DFT results

orthorhombic W₂SeTe₃ (Pmc2₁)
functional: rVV10
remark: doubtful
m_h* (harmonic average over directions): 1.247 m0

cubic InYb₃C (Pm-3m)
functional: BEEF-vdW
DOS within ~0.4 eV of E_F: 1.310 states/eV per atom